DFT results

Crystal  Method  D(E) averaged from about 0.4 eV below to about 0.4 eV above EF [states/eV per atom]
Ta3AlC2 MAX phase  LAK  0.166